Simulation summary

| Formula | Space group | Method | Result |
|---|---|---|---|
| RbTlY2S4 | P-6m2 | r²SCAN+rVV10 | electron mass (in the ab plane) 0.59 m_e |
| Al2GeTe | I-42d | r²SCAN+rVV10 | electron mass (in the ab plane) 0.33 m_e; electron mass (along c) 0.56 m_e |